Computed values

Task: estimate the ωB97X-D3(BJ) result for the gas-phase reaction Hf(CH3)2Cp2 + Si(OH)(NH2)3 → Hf(OSi(NH2)3)(CH3)2Cp + CpH (second reactant: a molecular model of a silanol on nitride; surface modeled: silicon nitride).
Answer: Hf-C distance (reacting bond in the first reactant) 2.50 Å, Hf-C Mayer bond order (reacting bond in the first reactant) 1.67, Hirshfeld charge on the Hf in the first reactant 0.53 e, H-O distance (reacting bond in the second reactant) 0.96 Å and H-O Mayer bond order (reacting bond in the second reactant) 0.94

Task: estimate the ωB97X-D3(BJ) result for the transition state of the gas-phase reaction HfCpCl3 + cyclo[NHSiH2NHSiH2] → Hf(NHSiH2NHSiH2(cyclo[CHCHCHCHCH]))Cl3 (singlet path; second reactant: a molecular model of a silazane ring of two Si; surface modeled: silicon nitride) (remark: another of the model's groups binds in the highest saddle, which may lie too low).
Answer: Hf-C distance (breaking bond) 2.50 Å, Hf-C Mayer bond order (breaking bond) 0.61, Si-N distance (breaking bond) 1.87 Å, Si-N Mayer bond order (breaking bond) 0.77, Hf-N distance (forming bond) 2.20 Å and Hf-N Mayer bond order (forming bond) 0.59